{"compound": "TaMn2", "space_group": "I4/mmm", "method": "r2SCAN", "electronic density of states near the Fermi level (within about 0.2 eV) [states/eV per atom]": 1.269, "average Fermi velocity [10⁵ m/s]": 2.709}
{"compound": "ScTiB4", "space_group": "P6/mmm", "method": "PBEsol", "electronic density of states near the Fermi level (within about 0.2 eV) [states/eV per atom]": 0.251, "isotropic shear modulus μ (Hill approximation) [GPa]": 239.8, "Hill Young's modulus EH [GPa]": 533.8, "elastic constant C11 [GPa]": 603.1, "elastic constant C12 [GPa]": 53.31, "elastic constant C13 [GPa]": 87.65}